Simulation summary

| crystal | symmetry | case | theory | workfunction [eV] | experiment |
|---|---|---|---|---|---|
| Nb4CoSi | P4/mcc | (211) surface, no spin | DFT-PBEsol | 4.36 | - |
| (101̄1) hcp Hf surface | #194 | - | r²SCAN+rVV10 | 4.06 | Hf (hcp, P63/mmc): work function 3.9 eV (photoemission) |
| (112) orthorhombic CeIrZn₂ surface | #63 | - | DFT-r2SCAN | 3.62 | - |
| (110) orthorhombic Y₁₁Ir₄Tl₉ surface | #65 | - | DFT-r2SCAN | 3.33 | - |
| Lu2CoGa4Ge2 | I4/mmm | (114) surface, no spin | DFT-r2SCAN | 4.42 | - |
| (201) monoclinic CaAu₃Sn₂ surface | #12 | - | DFT-r2SCAN | 4.30 | - |
| (100) cubic Mo₃Ir surface | #223 | - | DFT-PBEsol | 4.58 | - |
| (0001) rhombohedral Zr₆AlN surface | #148 | - | DFT-r2SCAN | 4.16 | - |
| (031) orthorhombic Y₃Ni₂Al₉ surface | #71 | without spin polarization | DFT-r2SCAN | 3.77 | - |
| TiNbGa | P63/mmc | (11-20) surface | DFT-r2SCAN | 4.49 | - |
| (010) orthorhombic Hf₂Cu₂Ga₃ surface | #63 | - | DFT-r2SCAN | 4.45 | - |
| (001) monoclinic Cu₃Sn₄ surface | #12 | - | DFT-r2SCAN | 4.36 | - |
| (101̄) monoclinic Ta₅Nb₅Mo₂ surface | #12 | - | DFT-r2SCAN | 3.86 | - |
| Os | P63/mmc | (0001) surface | DFT-r2SCAN | 5.34 | work function 5.59 eV (single crystal, (0001) face) |
| (011̄2) rhombohedral CeB₂C surface | #166 | - | DFT-r2SCAN | 3.06 | - |
| (310) tetragonal LiNi₄O₅ surface | #87 | - | DFT-r2SCAN | 4.59 | - |
| ScZrSn | P63/mmc | (0001) surface | DFT-r2SCAN | 3.36 | - |
| (101̄4) rhombohedral RbPdCd₃ surface | #166 | - | r²SCAN+rVV10 | 3.11 | - |
| (112̄0) hexagonal Zr₂IrAl₃ surface | #194 | - | DFT-r2SCAN | 4.00 | - |
| (210) tetragonal TiNbN₂ surface | #123 | - | r²SCAN+rVV10 | 3.10 | - |
| Cu13Ge2 | P-1 | (2-10) surface | DFT-r2SCAN | 4.84 | - |
| Ti3Ga2N | P4132 | (211) surface | DFT-r2SCAN | 3.59 | - |
| (114) tetragonal Ni₅GaAl₂ surface | #139 | without spin polarization | DFT-r2SCAN | 4.88 | - |
| Sc3CO2 | Immm | (105) surface | DFT-r2SCAN | 2.01 | - |